At the vdW-DF level, tetragonal In1 Mg1 Pd1 Ti1 [P4mm, No. 99] (in the MgTiCuIn lattice) shows an electronic density of states near the Fermi level (within about 0.2 eV) of 0.927 states/eV per atom and a Fermi velocity averaged over the Fermi surface of 2.794 10⁵ m/s. At the PBEsol level, triclinic Bi1 Ge1 Sb3 Si1 Zn2 [P1, No. 1] shows an electronic density of states near the Fermi level (within about 0.2 eV) of 0.027 states/eV per atom. According to HSEsol, tetragonal As1 Ta1 Y1 [I4/mmm, No. 139] (remark: doubtful: the k-mesh, or the interpolation on it, may be too coarse) has an electronic density of states near the Fermi level (within about 0.2 eV) of 0.491 states/eV per atom. According to rVV10, cubic Ge1 Sn1 V6 [Pm-3, No. 200] has an electronic density of states near the Fermi level (within about 0.2 eV) of 1.502 states/eV per atom. According to HSE06, orthorhombic Ni1 P1 Sr2 [Amm2, No. 38] has an electronic density of states near the Fermi level (within about 0.2 eV) of 0.631 states/eV per atom and a Fermi velocity averaged over the Fermi surface of 2.973 10⁵ m/s. At the r2SCAN level, rhombohedral La1 N2 Zr1 [R-3m, No. 166] shows an electronic density of states near the Fermi level (within about 0.2 eV) of 0.264 states/eV per atom, a Fermi velocity averaged over the Fermi surface of 7.373 10⁵ m/s, an intraband plasma frequency ω_p (isotropic average) of 5.381 eV, a ħω_p,ab of 5.417 eV, an intraband plasma energy for polarisation parallel to the c axis of 5.310 eV and a product of resistivity and electron mean free path, averaged over directions of 13.59 10⁻¹⁶ Ω m². At the PBEsol level, hexagonal La1 Pd1 Sn1 [P-6m2, No. 187] shows an electronic density of states near the Fermi level (within about 0.2 eV) of 0.472 states/eV per atom, a Fermi velocity averaged over the Fermi surface of 4.544 10⁵ m/s, a G_H of 27.01 GPa, an aggregate Young's modulus Y (VRH) of 72.92 GPa, an elastic stiffness coefficient c11 of 146.3 GPa and an elastic stiffness coefficient c12 of 104.4 GPa. At the SCAN level, cubic Pt3 Rh1 [Pm-3m, No. 221] (external pressure of 2 GPa) shows an electronic density of states near the Fermi level (within about 0.2 eV) of 1.632 states/eV per atom. At the HSE06 level, HfZrCS [R3m] shows an electronic density of states near the Fermi level (within about 0.2 eV) of 0.076 states/eV per atom. At the r2SCAN level, tetragonal C4 Ge1 Sn5 [I-4m2, No. 119] shows an electronic density of states near the Fermi level (within about 0.2 eV) of 0.095 states/eV per atom. At the r²SCAN+rVV10 level, orthorhombic Pd1 Y1 [Cmcm, No. 63] (in the YNi lattice) shows an electronic density of states near the Fermi level (within about 0.2 eV) of 0.666 states/eV per atom and a Fermi velocity averaged over the Fermi surface of 4.653 10⁵ m/s. According to HSE06, orthorhombic N4 Nb1 Ta1 Zr2 [Pmm2, No. 25] has an electronic density of states near the Fermi level (within about 0.2 eV) of 0.300 states/eV per atom. According to GAM, B11 TiCu (-1.2% biaxial strain parallel to (100)) has an electronic density of states near the Fermi level (within about 0.2 eV) of 0.627 states/eV per atom, a Fermi velocity averaged over the Fermi surface of 3.636 10⁵ m/s, a strain-induced change in total energy of 2.346 meV per atom and a mean in-plane normal stress in the tension-positive convention of -1.871 GPa. At the PBEsol+SOC level, tetragonal Mg1 Nb2 Ni3 [P4/mmm, No. 123] shows an electronic density of states near the Fermi level (within about 0.2 eV) of 0.714 states/eV per atom. At the optPBE-vdW level, rhombohedral As5 B1 Ga3 In1 [R3m, No. 160] (in the InGa₃BP₅ lattice) shows an electronic density of states near the Fermi level (within about 0.2 eV) of 0.029 states/eV per atom. At the PBEsol level, trigonal Ga2 Hf1 N2 Ta3 [P3m1, No. 156] shows an electronic density of states near the Fermi level (within about 0.2 eV) of 0.479 states/eV per atom.